{"formula": "amorphous indium-zinc oxide (5:1 In:Zn)", "case": "O atom (bonded to 3 In and 1 Zn; 3.20 Å from the defect) at an O vacancy holding two H (charge +2; as one H on metal and a hydroxyl; the missing O was bonded to 4 In and 1 Zn; nearest metals Zn at 2.0 Å, In at 2.3 Å, In at 2.6 Å, In at 2.7 Å and In at 2.8 Å)", "xc": "DFT (r2SCAN)", "remark": "not checked against measurements; a learned potential made the glass; without the cell's charged background, about 0.2 eV higher per unit of positive charge; with the core hole its sign may differ", "initial-state O 1s binding-energy shift (relative to its element's mean in the defect-free film) [eV]": 0.44, "initial-state O 1s binding-energy shift (relative to the same atom without the defect) [eV]": 0.09}
{"formula": "non-crystalline InGaZnO₄ formed by cooling at 270 kelvin per picosecond", "case": "O atom (bonded to 3 Zn; 3.12 Å from the defect) at interstitial H (charge +1; as a hydroxyl; nearest metals Zn at 2.4 Å, Zn at 2.6 Å, In at 2.7 Å, Ga at 3.0 Å and In at 3.0 Å)", "xc": "DFT (r2SCAN)", "remark": "not checked against measurements; a learned potential made the glass; includes a lasting rearrangement of the glass; without the cell's charged background, about 0.2 eV higher per unit of positive charge; with the core hole its sign may differ", "initial-state O 1s binding-energy shift (relative to its element's mean in the defect-free film) [eV]": -0.41, "initial-state O 1s binding-energy shift (relative to the same atom without the defect) [eV]": 0.10}
{"formula": "a-In–Ga–Zn–O with cation ratio In:Ga:Zn = 1:1:4", "case": "O atom (bonded to 3 In and 1 Zn; 3.14 Å from the defect) at an O vacancy (charge 0; the missing O was bonded to 2 In and 2 Zn; nearest metals In at 1.8 Å, In at 2.2 Å, Zn at 2.4 Å, Zn at 3.0 Å and Zn at 3.4 Å)", "xc": "DFT (r2SCAN)", "remark": "not checked against measurements; a learned potential made the glass; it may ionize in a larger cell; with the core hole its sign may differ", "initial-state O 1s binding-energy shift (relative to its element's mean in the defect-free film) [eV]": -0.07, "initial-state O 1s binding-energy shift (relative to the same atom without the defect) [eV]": 0.21}
{"formula": "amorphous indium-zinc oxide (2:1 In:Zn)", "case": "O atom (bonded to 1 In and 2 Zn; 2.74 Å from the defect) at interstitial H (charge -1; as H on metal; nearest metals In at 1.9 Å, In at 1.9 Å, In at 3.0 Å, In at 3.1 Å and In at 3.4 Å)", "xc": "DFT (r2SCAN)", "remark": "not checked against measurements; a learned potential made the glass; the structure isn't a minimum in HSE06; usually not the lowest form at this charge; without the cell's charged background, about 0.2 eV higher per unit of positive charge; with the core hole its sign may differ", "initial-state O 1s binding-energy shift (relative to its element's mean in the defect-free film) [eV]": -0.63, "initial-state O 1s binding-energy shift (relative to the same atom without the defect) [eV]": -0.06}